Simulation summary

ZrTaNbGa₉ (space group Cm) by PBE (remark: doubtful: it includes the strain energy of another functional's geometry) → formation energy -0.31 eV per atom
CoNiSi₄ (space group R3̄m) by PBEsol → formation energy -0.54 eV per atom
wurtzite CdSe (space group P63mc) by PBEsol → formation energy -0.56 eV per atom [experiment: formation enthalpy = -142 kJ/mol (α, 298.15 K, third-law evaluation of vapour pressures, Knudsen torsion effusion)]
In₂PAs (space group R3m) by PET-OMat-S+D3(BJ) (machine-learned potential) → formation energy -0.17 eV per atom
Hf2ZrTiN4 (space group C2/m) by r²SCAN+D3(BJ) (remark: doubtful: it includes the strain energy of another functional's geometry) → formation energy -1.97 eV per atom
Hf₃S₅Se (space group Cm), two-dimensional crystal, 1 ML by r²SCAN+D3(BJ) → formation energy -1.76 eV per atom
rock-salt caesium fluoride by PET-MAD-S 1.6 (machine-learned potential) → formation energy -2.88 eV per atom [experiment: formation enthalpy = -530.8 kJ/mol (B1, 298 K)]
BaCu₂O₂ (space group I4₁/amd) by WC (remark: doubtful: it includes the strain energy of another functional's geometry) → formation energy -1.33 eV per atom
CsKO (space group F4̄3m) by r2SCAN (remark: doubtful: it includes the strain energy of another functional's geometry) → formation energy -1.06 eV per atom
Bi2Sb2S3Te3 (space group Cm) by r2SCAN (remark: doubtful: it includes the strain energy of another functional's geometry) → formation energy -0.21 eV per atom
Y₂HfGeO₇ (space group Cm) by PBE (remark: doubtful: it includes the strain energy of another functional's geometry) → formation energy -3.06 eV per atom
NbNiAl₂ (space group I4̄m2) by MACE-MPA-0 (machine-learned potential) → formation energy -0.30 eV per atom